DFT results

Sr2PtPd3 [R-3m], Ni substituting for Pt, 1 in 4 / r2SCAN+rVV10 / D(E) averaged from about 0.4 eV below to about 0.4 eV above E_F: 0.448 states/eV per atom
tetragonal Ir3Ga2Al [P4/mmm], In_{Ga} defect, 1 of 8 replaced / BEEF-vdW (remark: doubtful: the average over energy may be far from the value at the Fermi level itself, and can even change the other way) / D(E) averaged from about 0.4 eV below to about 0.4 eV above E_F: 0.296 states/eV per atom
monoclinic ordered CuSe0.5S0.5 [P21] / HSE12s / D(E) averaged from about 0.4 eV below to about 0.4 eV above E_F: 0.051 states/eV per atom
WInO4 [P21/c], S substituting for O (2-fold site), 1 in 16 / HISS / D(E) averaged from about 0.4 eV below to about 0.4 eV above E_F: 0.214 states/eV per atom
tetragonal YSi3 [I4/mmm] / DFT (PBEsol) / D(E) averaged from about 0.4 eV below to about 0.4 eV above E_F: 0.374 states/eV per atom
tetragonal MgLaRhSi2 [I-4m2] / r2SCAN+SOC / D(E) averaged from about 0.4 eV below to about 0.4 eV above E_F: 0.462 states/eV per atom
rhombohedral HfZn3Ga3 [R-3m] / HSEsol / D(E) averaged from about 0.4 eV below to about 0.4 eV above E_F: 0.230 states/eV per atom / isotropic shear modulus μ (Hill approximation): 53.96 GPa / Young's modulus (Voigt–Reuss–Hill average): 134.8 GPa / elastic constant C11: 193.7 GPa / elastic constant C12: 58.67 GPa / elastic constant C13: 35.55 GPa
monoclinic HfTiMo2N2 [Pm], V_{Mo}^{0} defect (site 1 of 2), simulation box of 24 atoms / HISS (remark: doubtful: the average over energy may be far from the value at the Fermi level itself, and can even change the other way) / D(E) averaged from about 0.4 eV below to about 0.4 eV above E_F: 0.293 states/eV per atom
L12 NbRu3 [Pm-3m], Ir substituting for Ru, 1 in 24 / hybrid DFT (HSE06) / D(E) averaged from about 0.4 eV below to about 0.4 eV above E_F: 0.824 states/eV per atom
orthorhombic Ca3Ag2Zn [Cmmm], V_{Ag}^{0} defect, simulation box of 24 atoms / vdW-DF-cx / D(E) averaged from about 0.4 eV below to about 0.4 eV above E_F: 0.722 states/eV per atom
hexagonal Au2Zn3Sn2 [P63/mmc] / HSE03 / D(E) averaged from about 0.4 eV below to about 0.4 eV above E_F: 0.307 states/eV per atom
tetragonal YRhPtSi2 [I-4m2], Rh_{Pt}^{0} defect, simulation box of 25 atoms / BEEF-vdW / D(E) averaged from about 0.4 eV below to about 0.4 eV above E_F: 0.515 states/eV per atom